Simulation summary

With DFT-PBEsol, we obtain for VNb2Ta2N5 [No. 187] a mean atomic volume of 10.2 Å³/atom.
With vdW-DF-C09, we obtain for Zn3Ir2 [No. 164] a calculated band gap of 0.00 eV.
Calculations on ScTa5 [P-62m] with DFT-HSE06 yield a mean atomic volume of 19.4 Å³/atom.
With PBEsol+DMFT, we obtain for Ta2TiHfGe2 [No. 107] a largest persistent d-electron local moment in the paramagnet of 0.082 μ_B, a largest instantaneous d-shell moment m_inst of 1.618 μ_B and a quasiparticle mass enhancement of 1.063.